First-principles data

C$_{14}$H$_{20}$Co$_{3}$N$_{22}$O$_{10}$ [P$\bar{1}$] by r2SCAN+rVV10 → average volume of cobalt atoms by Bader partitioning 9.1 Å^3, average volume of carbon atoms by Bader partitioning 7.6 Å^3, average volume of oxygen atoms by Bader partitioning 16.2 Å^3, average volume of nitrogen atoms by Bader partitioning 12.5 Å^3, average volume of hydrogen atoms by Bader partitioning 5.7 Å^3